Simulation summary

N2 adsorbed on Si(100)-(2×1), with one H on each dimer atom, coverage 0.85 per nm², intact by HSE06-D3//r2SCAN+rVV10 (remark: not checked against measurements) => electronic adsorption energy ΔE_ads, exothermic negative -0.14 eV
tricarbonyl(2,3-dimethylbutadiene)ruthenium adsorbed on β-Si3N4(0001) with 6.0 NH2 and 6.0 NH per nm², coverage 0.67 per nm², intact by RPBE-D3//r2SCAN+rVV10 (remark: not checked against measurements) => electronic adsorption energy ΔE_ads, exothermic negative -0.62 eV
atomic O adsorbed on amorphous Ta2O5 with 4.7 OH per nm², coverage 0.79 per nm² by RPBE-D3//r2SCAN+rVV10 (remark: not checked against measurements; one small patch, and a learned potential made the glass; the surface is metastable, as it has a lower form; a bond of the surface opens) => electronic adsorption energy ΔE_ads, exothermic negative -2.19 eV, ΔE_ads relative to ½ O2(g) 0.70 eV
SiH3(NiPr2) adsorbed on a free monolayer of WSe2, coverage 0.66 per nm², intact by ωB97M-V//r2SCAN+rVV10 (remark: not checked against measurements) => electronic adsorption energy ΔE_ads, exothermic negative -0.66 eV
CH2CCHCCH adsorbed on Mo(111) by RPBE//rev-vdW-DF2 (remark: the same calculation in rev-vdW-DF2 missed its lab check) => adsorbate binding energy (negative = attractive) -3.68 eV, formation energy relative to CH4(g) and H2(g) 5.97 eV
WF6-adsorbed slab of hydroxylated β-Ga2O3(010) with 5.8 terminal OH and 5.8 bridging OH per nm², coverage 0.73 × 10¹⁴ cm⁻², molecular state by ωB97M-V//r2SCAN+rVV10 (remark: not checked against measurements; at best metastable, as a reacted form is lower in r2SCAN+rVV10; a bond of the surface opens) => electronic adsorption energy ΔE_ads, exothermic negative -1.24 eV
SiH2Cl2 adsorbate on a distorted, bare cubic TaN(100) slab, coverage 0.65 × 10¹⁴ cm⁻², molecular state by rev-vdW-DF2 (remark: the same calculation in r2SCAN+rVV10 missed its lab check; the thin slab distorts; the surface is metastable, as it has a lower form; at best metastable, as a reacted form is lower in r2SCAN+rVV10) => electronic adsorption energy ΔE_ads, exothermic negative -2.22 eV
Al(C2H5)2Br on Al-terminated Al3Ta(110) by optB88-vdW//rev-vdW-DF2 (remark: the same calculation in rev-vdW-DF2 missed its lab check; some starts fell apart, so it may be short-lived) => adsorbate binding energy (negative = attractive) -1.73 eV, formation energy relative to Al(s), HBr(g), CH4(g) and H2(g) -0.23 eV
HfCl4-adsorbed hydroxylated bixbyite Y2O3 (111) surface, 3.1 bridging OH groups/nm², coverage 0.52 × 10¹⁴ cm⁻², molecular state by RPA@PBEsol//r2SCAN+rVV10 (remark: not checked against measurements; at best metastable, as a reacted form is lower in r2SCAN+rVV10; a bond of the surface opens) => electronic adsorption energy ΔE_ads, exothermic negative -3.37 eV
substrate-free MoS2 monolayer with sulfur vacancies on 1/16 of its top-face S sites and adsorbed SiCl4, coverage 0.72 × 10¹⁴ cm⁻², molecular state by RPA+rSE@PBEsol//r2SCAN+rVV10 (remark: not checked against measurements) => electronic adsorption energy ΔE_ads, exothermic negative -0.41 eV
HF on the mixed aluminum/iridium-terminated IrAl (110) surface by rev-vdW-DF2 (remark: this method missed its lab check) => adsorbate binding energy (negative = attractive) -0.27 eV
CH3C(CH3)C(CH3)CH3(ads) on Ru(0001) by r2SCAN+rVV10//rev-vdW-DF2 (remark: the same calculation in rev-vdW-DF2 missed its lab check) => adsorbate binding energy (negative = attractive) -1.58 eV, formation energy relative to CH4(g) and H2(g) 3.48 eV
HfCl4 adsorbed on bare GaN(10-10), coverage 1.01 per nm², intact by HSE06-D3//r2SCAN+rVV10 (remark: not checked against measurements) => electronic adsorption energy ΔE_ads, exothermic negative -4.37 eV
GaMe3 adsorbed on α-quartz SiO2(0001) with 9.7 geminal silanols per nm², coverage 0.70 × 10¹⁴ cm⁻², molecular state by RPA+rSE@PBEsol//r2SCAN+rVV10 (remark: not checked against measurements) => electronic adsorption energy ΔE_ads, exothermic negative -0.63 eV
H2S/m-HfO2(-111) adsorption system, fluorinated surface with 18.3 fluorine atoms/nm², coverage 0.76 × 10¹⁴ cm⁻², molecular state by RPA+rSE@PBEsol//r2SCAN+rVV10 (remark: not checked against measurements; the surface is metastable, as it has a lower form; a bond of the surface opens) => electronic adsorption energy ΔE_ads, exothermic negative -0.65 eV
SiCl4 adsorbed on GaAs(100)-(2×2), ending in As-S pairs, coverage 0.78 per nm², intact by r2SCAN+rVV10 (remark: not checked against measurements) => electronic adsorption energy ΔE_ads, exothermic negative -0.51 eV